Computed values

Q: What does r2SCAN+rVV10 give for NaScSn2O6 [P4/mmm]?
A: The hole conductivity effective mass (directional harmonic mean) is 1.527 m0.

Q: What does SCAN give for Pb3MgS4 [P4/mmm] (+3% biaxial strain in the (001) plane)?
A: The hole conductivity effective mass (directional harmonic mean) is 0.158 m0, the energy difference ΔE with respect to the unstrained lattice is 17.57 meV/atom and the half-trace of the in-plane stress tensor (compression negative) is 3.573 GPa.